Simulation summary

Pt4S5Se3 (Cm) / LDA (remark: doubtful: it includes the strain energy of another functional's geometry) / formation energy -0.46 eV per atom
YP2 (P6/mmm) / MACE-MPA-0 (machine-learned potential) / formation energy -0.72 eV per atom